Calculated properties

C5H7N11O6 (P-1), at 2 GPa by r2SCAN+D4 (remark: doubtful) → electron effective mass 5.25 m_e
Ga2BaTe4 (#66), at the lattice parameters of SrGa2Te4 by r²SCAN → electron effective mass 0.24 m_e
CFN (#107) by HSE06+D3(BJ) → electron effective mass 0.76 m_e
filled beta-cristobalite-type TaCsN2 by mBJ → electron effective mass 0.44 m_e
Pb6STe5 (#12), +2% biaxial strain parallel to (010) by GLLB-SC → electron effective mass 0.17 m_e
ordered In0.75Ga0.25Se (#156) by r2SCAN+D3(BJ) → electron effective mass 0.12 m_e
NiPt2Ti3Ge3 (#156) by PBEsol → electron effective mass 1.88 m_e
scandium pyrogermanate (#15), at the lattice parameters of Al2Ge2O7 by r²SCAN → electron effective mass 0.57 m_e
AgYSe2 (#113) by TASK → electron effective mass 0.41 m_e
Lu2SSe2 (#5) by r²SCAN → electron effective mass 0.39 m_e
Mo2HfSe8 (#164) by HSE03+SOC (remark: doubtful) → electron effective mass 0.70 m_e
Mg2LuYP2O2 (#10) by PBEsol → electron effective mass 0.38 m_e
ZnCd2SSe2 (#36), -1.2% [100] uniaxial strain by mBJ → electron effective mass 0.20 m_e
Al2SSe2 (#109) by AM05 → electron effective mass 0.35 m_e
monoclinic aluminum niobate (#12), +1.6% strain along the [010] axis, no transverse cell relaxation by r2SCAN+rVV10 (remark: doubtful) → electron effective mass 1.35 m_e
aluminum arsenate (#20), -1% biaxial strain parallel to (001) by LDA → electron effective mass 0.61 m_e